DFT results

[rev-vdW-DF2] trigonal HfSn4Se10 (P-3m1), -0.5% (0001) biaxial strain: hole mass (harmonic mean over directions) = 0.643 m_e, energy relative to the unstrained cell = 0.507 meV/atom, mean in-plane stress, positive in tension = -0.596 GPa
[LAK] rhombohedral ordered Hf0.75Zr0.25O2 (R-3m): hole mass (harmonic mean over directions) = 0.719 m_e
[r²SCAN] tetragonal Ba4Ge3O10 (I4/mmm) (remark: doubtful): hole mass (harmonic mean over directions) = 1.377 m_e
[r²SCAN] monoclinic MgCd2Cl6 (C2/m), using the MgZn2Cl6 cell parameters (remark: doubtful): hole mass (harmonic mean over directions) = 2.260 m_e
[GLLB-SC] monoclinic SrSnSe2 (Cm): hole mass (harmonic mean over directions) = 0.161 m_e
[MS2] In2O3 (C2/m), at 15 GPa: hole mass (harmonic mean over directions) = 1.171 m_e
[AK13] MgZn5S4Se2 (P3m1), at 1 GPa: hole mass (harmonic mean over directions) = 0.604 m_e
[DFT-LDA] C5H6N2S5 (P-1): hole mass (harmonic mean over directions) = 3.293 m_e
[HSE06+D3(BJ)] triclinic C4H5NO4Se (P-1) (remark: doubtful): hole mass (harmonic mean over directions) = 6.650 m_e
[BLYP+D3(BJ)] orthorhombic BaP2O4H4 (Ccce) (remark: doubtful: it relaxed to a cell whose proportions differ from the given one's by over 8%): hole mass (harmonic mean over directions) = 1.364 m_e
[r²SCAN] BeZnHg4S2Se4 (Cm): hole mass (harmonic mean over directions) = 0.147 m_e
[rev-vdW-DF2] triclinic P4SO7 (P-1) (remark: doubtful): hole mass (harmonic mean over directions) = 1.959 m_e
[rev-vdW-DF2] orthorhombic MnGeO2 (Cmc2_1), +1% (010) biaxial strain (remark: doubtful): hole mass (harmonic mean over directions) = 1.736 m_e
[r2SCAN+D3(BJ)] dehydroxylated pyrophyllite (Al2Si4O11): hole mass (harmonic mean over directions) = 4.062 m_e
[GGA-PBEsol] Sn2BiScSe2S3 (Cm), +1.2% biaxial strain in the (001) plane: hole mass (harmonic mean over directions) = 0.255 m_e, energy relative to the unstrained cell = 2.365 meV/atom, mean in-plane stress, positive in tension = 1.266 GPa
[N12] orthorhombic CsAuO (Cmcm) (remark: doubtful): hole mass (harmonic mean over directions) = 2.004 m_e
[r²SCAN] beta-quartz-type AlPO4, -1% (0001) biaxial strain (remark: doubtful): hole mass (harmonic mean over directions) = 2.971 m_e
[DFT-LDA] montroydite (HgO) (Pnma) (remark: doubtful): hole mass (harmonic mean over directions) = 1.172 m_e
[LAK] rhombohedral BaGa2Al2O7 (R32) (remark: doubtful): hole mass (harmonic mean over directions) = 5.823 m_e
[MGGAC] tetragonal Rb2GeClBr5 (I4mm), +0.8% (001) biaxial strain (remark: doubtful): hole mass (harmonic mean over directions) = 1.431 m_e
[rVV10] triclinic C4H6N4O3S2 (P-1), at 1 GPa (remark: doubtful): hole mass (harmonic mean over directions) = 4.972 m_e
[TASK] cubic Cs2TlAlCl6 (Fm-3m), -0.75% (111) biaxial strain: hole mass (harmonic mean over directions) = 1.499 m_e
[GGA-PBEsol] monoclinic Ag5Se2Cl (C2/m) (remark: doubtful: it relaxed to a cell whose proportions differ from the given one's by over 8%): hole mass (harmonic mean over directions) = 0.581 m_e
[MN15-L] cubic SiCl4 (I-43m), at 2 GPa: hole mass (harmonic mean over directions) = 1.592 m_e
[LMBJ] orthorhombic ordered Cd0.5Mg0.5Se0.5Te0.5 (Pmn2_1): hole mass (harmonic mean over directions) = 0.593 m_e
[r²SCAN] monoclinic Hf3Si3N8 (C2) (remark: doubtful): hole mass (harmonic mean over directions) = 3.554 m_e
[r²SCAN] orthorhombic LaTaN2O (Fmmm) (remark: doubtful): hole mass (harmonic mean over directions) = 0.318 m_e
[GGA-PBEsol] trigonal Y2Se3 (P-3m1), +2.25% [1-100]/[0001] shear strain: hole mass (harmonic mean over directions) = 0.258 m_e, median energy of the optical transitions = 4.259 eV, energy relative to the unstrained cell = 1.560 meV/atom, shear stress = 0.861 GPa
[r2SCAN+D3(BJ)] monoclinic C16H12O2 (P2_1) (remark: doubtful): hole mass (harmonic mean over directions) = 3.329 m_e
[HSE] hexagonal SrHOCl (P6_3mc) (remark: doubtful): hole mass (harmonic mean over directions) = 1.800 m_e
[GGA-PBEsol] CsNaLiSb (P21/m): hole mass (harmonic mean over directions) = 1.577 m_e, shear modulus (Hill average) = 6.13 GPa, Young's modulus (Hill average) = 15.76 GPa, Poisson's ratio (Hill average) = 0.286, longitudinal speed of sound in a polycrystal = 2.535 km/s
[r2SCAN+D3(BJ)] AsFCl2 (Cm) (remark: doubtful: it relaxed to a cell whose proportions differ from the given one's by over 8%): hole mass (harmonic mean over directions) = 1.561 m_e, shear modulus (Hill average) = 3.99 GPa, Young's modulus (Hill average) = 10.38 GPa, Poisson's ratio (Hill average) = 0.300